First-principles data

trigonal SrBi<sub>2</sub>O<sub>6</sub> (P-31m, trigonal) | PET-OMat, on slabs that it relaxed and DFT didn't | Wulff-averaged surface energy from slabs optimized solely with a machine-learned force field 0.67 J m⁻² | fraction of the equilibrium crystal shape covered by its dominant {hkl} family, from slabs relaxed only with a machine-learning potential 40 % | equilibrium crystal shape (ECS) flatness with MLFF-only slab relaxation 1.23 | equilibrium morphology elongation from slabs optimized solely with a machine-learned force field 1 | Wulff shape sphericity from slabs relaxed only with a machine-learned potential 0.97
trigonal Sr<sub>2</sub>MgH<sub>6</sub> (P-3, trigonal) | r²SCAN | mass per unit volume 3.10 g cm⁻³ | cohesive energy per atom 2.69 eV per atom
CuZr2S4 (Fd-3m) | r²SCAN | E<sub>form</sub> -1.5 eV per atom
tetragonal LaPd<sub>2</sub>P<sub>2</sub> (I4/mmm, tetragonal) | r²SCAN | E<sub>form</sub> -1.1 eV per atom